hybrid DFT (HSE06) run on BaCaTi₂O₆ (barium calcium titanium oxide) in R3m, No. 160 finished: theoretical band gap = 3.9 eV
an optimally tuned hybrid with spin-orbit coupling run on SnGeO3 in R-3 finished: theoretical band gap = 3.4 eV
drift-diffusion with the PBEsol/HSE06 barrier run on ZrN-gated HfO₂/SiO₂ bilayer (2.3 nm/0.7 nm) containing 2 cap-plane Al and 3 second-plane O atoms plus 3 oxygen-plane and 4 contact-plane vacancies finished: threshold voltage = 0.0492 V
hybrid DFT (HSE06) run on Na₂CeO₃ (sodium cerium oxide) in C2/m, No. 12 finished: theoretical band gap = 4.3 eV
Our DFT code (PBE) run on TiN electrode on a bilayer dielectric of 2.65-nm-thick HfO₂ and 0.4-nm-thick SiO₂ with 2 nitrogen atom(s) in the oxygen plane and 4 platinum atom(s) in the contact plane finished: threshold voltage = 0.468 V, log10 of the gate leakage = -6.97 A/cm², channel charge = 3.72 10¹²/cm², effective work function = 4.67 eV, work of separation = 3.63 J/m²
DFT (PBE) run on CsPt in P63/mmc finished: net magnetic moment = 0.0 μB per atom
Our DFT code (PBE) run on Pt3Sn/Ir/Pt(111) at −0.5% strain, 160 °C finished: d-band centre = -2.71 eV, lowest exchange energy with the second layer = 0.54 eV, CO adsorption energy = -1.27 eV, M-CO stretch of atop CO = 485 cm⁻¹
DFT (r2SCAN) run on Ba2UO5 in Pnma finished: formation energy = -3.3 eV per atom
VASP (PBEsol, Makov-Payne) run on Al₄₁Ga₇N₄₈ doped with sulfur finished: (+/−) depth = -0.335 eV, optical ionisation energy = 0.689 eV
HSE with exact exchange tuned to Koopmans' condition for each design run on h⁺ in MgO at +1.3% and +1.3% strain finished: hopping barrier = 0.101 eV, energy left once the hole has gone = 0.000 eV
DFT (r2SCAN) run on NdNiRuGe2 in P4/nmm finished: formation energy = -0.7 eV per atom
DFT (r2SCAN) run on MoS2: monolayer MoS2 with 1 Mo, 1 O and 2 H added, structure 41fffc finished: energy from the start = -0.25 eV
DFT (r2SCAN) run on Zr8Pd4H in P-42m, no spin finished: volume = 19 Å³ per atom
DFT (PBEsol) run on Ti₃AlC₂ (titanium aluminum carbide) in P6₃/mmc, No. 194 finished: volume = 12 Å³ per atom
DFT (PBE) run on HS–Si(O)–O–Si–CH3 dimers at +1% strain finished: strain and crowding energy = 0.74 eV per dimer
DFT (PBEsol) run on Rh-Ir-Au compound Rh₄Ir₅Au in P4mm, No. 99 finished: theoretical band gap = 0.0 eV
DFT (r2SCAN) run on Sc2Au in Pnma, (001) surface finished: work function = 3.0 eV
DFT (r2SCAN) run on HfZrO4 in P21, (101) surface finished: surface energy = 1.7 J/m²
r2SCAN+rVV10 run on KNiRu₂As₃ (potassium nickel ruthenium arsenide) in Immm, No. 71 finished: formation energy = -0.4 eV per atom
DD-r2SCANH with spin-orbit coupling run on TlPb₂Cl₄F₃ in C2/m, No. 12 finished: theoretical band gap = 4.7 eV
DFT (r2SCAN) run on La-Sc-Pt compound LaScPt in I4/mmm, No. 139 finished: net magnetic moment = 0.0 μB per atom
DFT (r2SCAN) run on Ba₂Pd₂P₂H in P2₁, No. 4 finished: volume = 22 Å³ per atom
DFT (r2SCAN) run on YbCo₂Ge₂ (ytterbium cobalt germanide) in I4/mmm, No. 139 finished: net magnetic moment = 0.0 μB per atom
DFT (r2SCAN) run on Ba-Sr-Al compound BaSrAl₆ in Amm2, No. 38 finished: density = 3.20 g/cm³, energy above competing phases = 31 meV/atom, cohesive energy = 3.43 eV/atom, states at Fermi level = 0.37 per eV per atom